{"compound": "TiSi2O6", "space_group": "C222", "system": "C222 order with 67% unlike pairs", "method": "HSE", "calculated band gap [eV]": 5.80}
{"compound": "CaMn4O8", "space_group": "R-3m", "system": "+1% biaxial strain in the (0001) plane", "method": "GGA-PBEsol", "magnetic moment [Bohr magnetons per atom]": 0.77}